WC predicts that VCrMnGe [#216] (uniaxial strain ∥ [110]: -3.6%, transverse dimensions constant) has a density of states within about 0.2 eV of the Fermi level of 0.901 states/eV per atom, a mean Fermi velocity of 2.070 10⁵ m/s and an orbital moment of the most magnetic element of 0.012 μB.
GGA-PBEsol predicts that Ir3Si [#140] (under biaxial strain of +4.5% in the (001) plane, other dimensions fixed) has a density of states within about 0.2 eV of the Fermi level of 0.806 states/eV per atom, an energy relative to the unstrained cell of 107.8 meV/atom and a mean in-plane stress, positive in tension of 24.70 GPa.
GGA-PBEsol gives NbRh6Ga [P4/mmm] a density of states within about 0.2 eV of the Fermi level of 0.715 states/eV per atom.
MS-B86bl predicts that Y2Cr2C3 [#12] has a density of states within about 0.2 eV of the Fermi level of 0.628 states/eV per atom.